Crystal, Space group, System, Functional, EA [eV]
rhombohedral SnAs, "R3m, rhombohedral", "two-dimensional structure, 2L", r²SCAN+D3(BJ), 4.34
(11-20) rhombohedral Mg2Zn3STe4 surface, "R3m, rhombohedral", 6.4 Å slab, HSEsol, 3.28